Simulation summary

r2SCAN+U run on Mo2P3O12 in P-1, No. 2 finished: volume per atom = 13.9 Å3/atom
r2SCAN+rVV10 run on Zn(N3)2 in P21/c finished: Pugh's ratio B/G = 2.30, longitudinal elastic wave velocity (vl) = 4.12 km/s, shear-wave speed cs = 2.16 km/s, average elastic wave velocity vm = 2.42 km/s, ΘD = 304 K, glass limit of κ_lat = 0.84 W/(m K)